Within rVV10, a Mg atom occupying a Ta lattice site (Mg_{Ta}) (site 3 of 3) in hexagonal tantalum selenide (TaSe₂) (No. 187) (1 in 16) is found to have an electronic density of states near the Fermi level (within about 0.4 eV) of 0.653 states/eV per atom.